protolytic cleavage of a ligand from RuF5 by (CH3)2NNH2 yielding Ru(CH3N(CH3)NH)F4 and HF in the gas phase
functional: ωB97X-D3(BJ)
remark: spin-contaminated; a ground state's spin is unsure
Ru–N internuclear separation for the new bond in the first-listed product: 1.84 Å
first-product Mayer bond order for the newly created Ru–N bond: 1.12
first product's Hirshfeld charge on ruthenium: 0.76 e

intermediate of the gas-phase protolysis Ru(Me-amd)2(CO)2 + HCl → Ru(Me-amd)Cl(CO)2 + HMe-amd, singlet, whose only reacting bonds are the old Ru-N and the new H-N; HMe-amd: N,N'-dimethylacetamidine, Me-amd: N,N'-dimethylacetamidinate
functional: ωB97X-D3(BJ)
length of the Ru–N bond that is cleaved in the reaction: 2.13 Å
Ru-N MBO (bond broken on reaction): 0.86
length of the H–Cl bond that is cleaved in the reaction: 1.85 Å
H-Cl MBO (bond broken on reaction): 0.40
Ru-Cl bond distance (bond that forms during the reaction): 4.45 Å
MBO(Ru–Cl) for the bond formed during the reaction: 0.03